Within rev-vdW-DF2//r2SCAN+rVV10, the etch step (*N)2(*NH)Si(CH3) + HF(g) + H2O(g) → (*N)2(*NH)SiF + CH4(g) + H2O(g) (HF replacing CH3, with H2O as the proton's relay) on β-Si₃N₄(0001) slab capped with 6.0 NH₂/nm² and 6.0 NH/nm² (periodic slab with a lateral area of 1.50 nm²) (remark: not checked against measurements; a proton is already shared or passed in the adsorbed state) is found to have a co-adsorption energy of the two reactant molecules (negative if bound) of -1.34 eV.
The etch step (*O)3Si(OSi(CH3)3) + HF(g) + NH3(g) → (*O)3SiF + NH3(g) + Si(CH3)3(OH)(g) (HF replacing OSi(CH3)3, with NH3 as the proton's relay) on trimethylsilylated amorphous SiO₂ (2.1 OSi(CH3)3 nm⁻², 2.1 OH nm⁻²) (initial coordination shell of the reacting Si: 4 O at 1.59, 1.61, 1.65 and 1.65 Å, scissile bond 1.59 Å, supercell area 1.45 nm²) was studied in r2SCAN+rVV10 (remark: not checked against measurements; one patch of a glass that a learned potential made; one site of one small amorphous model), where its co-adsorption energy of the two reactant molecules (negative if bound) equals -1.55 eV, its overall reaction energy (isolated reactants to isolated products) equals 0.02 eV, its energy change on forming the adsorbed products from the separated reactants equals -0.78 eV and its energy change on desorption of both gaseous product molecules equals 0.80 eV.